(100) Ti₄N₃ surface in No. 139, d_slab = 10.4 Å / N12 / density of states within about 0.2 eV of the Fermi level 0.626 states/eV per atom
Ba₅Sr₂ in No. 166 / BEEF-vdW / density of states within about 0.2 eV of the Fermi level 1.366 states/eV per atom
(010) ordered Ta₀.₆Nb₀.₄C surface in No. 71, d_slab = 8.9 Å / DFT-LDA / density of states within about 0.2 eV of the Fermi level 0.322 states/eV per atom
(110) full-Heusler MnFe₂Ge surface, d_slab = 7.9 Å / DFT-LDA (remark: doubtful) / density of states within about 0.2 eV of the Fermi level 1.153 states/eV per atom / spin polarisation near the Fermi level 46.19 % / largest spin moment on one atom 2.592 μB